DFT results

Q: What does rev-vdW-DF2 give for (Al_MoV_S) pair in suspended monolayer 2H-MoS2 (remark: a lower bound, as the guest's own compounds aren't counted; not checked against measurements)?
A: The E_form of the neutral defect, Mo-rich, Al reference: fcc bulk is 3.38 eV and the E_form of the neutral defect, S-rich, Al reference: fcc bulk is 2.04 eV.